Task: estimate the r2SCAN+rVV10 result for Na2CeSnBr8 (P2/m).
Answer: volume 32 Å³/atom